* hydroxylated α-cristobalite SiO₂(101) (single silanols, 4.9 OH/nm²), band of the symmetric C-H stretch of CH3 bonded to Si (3 modes per cell) at the reacting site before the step O-SiMe3* + BCl3 → O-BCl2* + SiMe3Cl (earlier: SiMe3(NMe2) binds at O-H and loses NMe2 as HNMe2), cell area 1.6 nm²: r2SCAN+rVV10 (remark: such values missed their lab check in r2SCAN+rVV10) mean harmonic wavenumber weighted by IR intensity 3008 1/cm, 0→1 transition wavenumber (Morse oscillator estimate) 2882 1/cm, harmonic frequency of the deuterated isotopologue (D replacing H) 2162 1/cm
* otherwise hydrogen-terminated Si(111) surface, band of the B-H stretch of BH3 bonded to Si (the lower in wavenumber of 2 such; one mode per cell) at the reacting site after the step B2H6(g) → BH3* + BH3(g) (at two neighbouring top atoms (bare Si and bare Si)), cell area 1.2 nm²: r2SCAN+rVV10 (remark: the product may have lower forms) ν̃_harm 2235 1/cm, 0→1 transition wavenumber (Morse oscillator estimate) 2114 1/cm, harmonic frequency of the deuterated isotopologue (D replacing H) 1622 1/cm
* bare Ru(0001), band of the symmetric Ru-F stretch of F bonded to three Ru (one mode per cell) at the reacting site after the step WF6 → WF5* + F*, 1.0 nm² cell: DFT-PBEsol (remark: such values missed their lab check in r2SCAN+rVV10; the product may have lower forms) ν̃_harm 388 1/cm
* β-Si₃N₄(0001) with 6.0 NH₂/nm² and 6.0 NH/nm², band of the scissor of CH2 bonded to C and N (mixed with the antisymmetric deformation of CH3 bonded to N; antisymmetric deformation of CH3 bonded to C; one mode per cell) at the reacting site after the step N-Hf(NH2)(NEtMe)2* + NH3 → N-Hf(NH2)2(NEtMe)* + HNEtMe (earlier: Hf(NEtMe)4 binds at N-H and loses NEtMe as HNEtMe, then NH3 replaces the grafted group's NEtMe with NH2, releasing HNEtMe), cell area 1.5 nm²: DFT-PBEsol (remark: such values missed their lab check in r2SCAN+rVV10; the product may have lower forms) ν̃_harm 1416 1/cm
* hydroxylated α-Al₂O₃(0001) surface with 15.3 bridging OH groups per nm², band of the bend of OH bonded to two Al (the lower in wavenumber of 2 such; 2 modes per cell) at the reacting site before the step O-H* + Ru(EtCp)2 → O-Ru(EtCp)* + EtCpH, cell area 1.4 nm²: r2SCAN+rVV10 (remark: such values missed their lab check in r2SCAN+rVV10; less sure, as it couples to atoms that were held) mean harmonic wavenumber weighted by IR intensity 789 1/cm, harmonic frequency of the deuterated isotopologue (D replacing H) 626 1/cm